DFT results

optB88-vdW gives Ga2MoHf3 (P2/m, no. 10) a density of states N(E) averaged over approximately E_F ± 0.4 eV of 0.426 states/eV per atom.
r²SCAN+SOC predicts that HfTi3Ta4Ge4 (I4mm) has a density of states N(E) averaged over approximately E_F ± 0.4 eV of 0.527 states/eV per atom and a HfTaGe–TiTaGe mixing energy (P4/nmm endmembers as reference) of 8.749 meV atom⁻¹.
HISS gives Cu4Zn4As3P (I4mm, no. 107) a density of states N(E) averaged over approximately E_F ± 0.4 eV of 0.168 states/eV per atom.
rev-vdW-DF2 predicts that ZnLa2N2 (I4/mmm) has a density of states N(E) averaged over approximately E_F ± 0.4 eV of 0.348 states/eV per atom.
r²SCAN gives Au2Cu (P-1) a density of states N(E) averaged over approximately E_F ± 0.4 eV of 0.271 states/eV per atom.
PBEsol predicts that AlZn2Ba2 (C2/m, no. 12) has a density of states N(E) averaged over approximately E_F ± 0.4 eV of 0.669 states/eV per atom.
PBEsol predicts that Pd2LaMg2 (Fmmm, no. 69) has a density of states N(E) averaged over approximately E_F ± 0.4 eV of 0.523 states/eV per atom.
rMS-RPBEl predicts that NbTaTiC3 (Imm2, no. 44) has a density of states N(E) averaged over approximately E_F ± 0.4 eV of 0.307 states/eV per atom.
r²SCAN gives GaCuHf (P-6m2, no. 187) (lattice fixed to that of HfAuGa) a density of states N(E) averaged over approximately E_F ± 0.4 eV of 0.517 states/eV per atom and a highest zone-center phonon frequency of the computed cell of 191.2 cm^-1.
WC predicts that Ag6TeS6 (R-3m, no. 166) has a density of states N(E) averaged over approximately E_F ± 0.4 eV of 0.391 states/eV per atom.
HSE06 predicts that Pt4MoV (Pmmm, no. 47) has a density of states N(E) averaged over approximately E_F ± 0.4 eV of 0.466 states/eV per atom.
LDA (VWN) predicts that GaInMn6C2 (Fm-3m, no. 225) has a density of states N(E) averaged over approximately E_F ± 0.4 eV of 1.108 states/eV per atom, a degree of spin polarisation around E_F of -32.77 % and a largest atomic spin magnetic moment of 2.058 μ_B.
vdW-DF3-opt2 gives AlWS4 (Cmmm, no. 65) a density of states N(E) averaged over approximately E_F ± 0.4 eV of 0.543 states/eV per atom.
OFR2 gives In6N3PAs2 (P31m, no. 157) (at 6 GPa) a density of states N(E) averaged over approximately E_F ± 0.4 eV of 0.137 states/eV per atom.
HSE06 predicts that Ge3Bi2SeTe5 (R3m, no. 160) has a density of states N(E) averaged over approximately E_F ± 0.4 eV of 0.198 states/eV per atom.
vdW-DF2 predicts that V4Zr3HfGe4 (I4mm, no. 107) has a density of states N(E) averaged over approximately E_F ± 0.4 eV of 0.561 states/eV per atom and a HfVGe–ZrVGe mixing energy (P4/nmm endmembers as reference) of 0.472 meV atom⁻¹.